Simulation summary

We ran r2SCAN+D3 on melt-quenched amorphous As13Sb20Se67 (remark: a learned potential made the glass; the network and its density may be an artifact of the potential) and found that its ΔE_f is -0.093 eV per atom.
When amorphous Ge8Se65Te27 is calculated with r2SCAN+rVV10, the energy of formation is 0.021 eV per atom.
We ran r2SCAN+rVV10 on melt-quenched amorphous As18Te19Se63 and found that its energy of formation is 0.035 eV per atom.
When melt-quenched amorphous Sb15Se74.8S10.2 is calculated with r2SCAN+D3 (remark: a learned potential made the glass; the network and its density may be an artifact of the potential), the ΔE_f is -0.001 eV per atom.